Computed values

1. Nb₈V₂Mo (C2/m), (100) facet, t_film = 7.5 Å: r2SCAN work function Φ 3.99 eV
2. CaPt₂Zn (C2/m), neutral interstitial hydrogen atom (Hᵢ), cell size N_atoms = 36: PBEsol (remark: doubtful: it relaxed to a cell whose proportions differ from the given one's by over 8%) DOS within ~0.4 eV of E_F 0.351 states/eV per atom
3. HfTiSe3Te (Pm), sheet, 2 layers: HISS (remark: doubtful) computed minimum vertical band gap 0.395 eV
4. Ru₂CuAl₆ (C2/m), (100) facet, t_film = 4.2 Å: r2SCAN E_surf 1.64 J m⁻²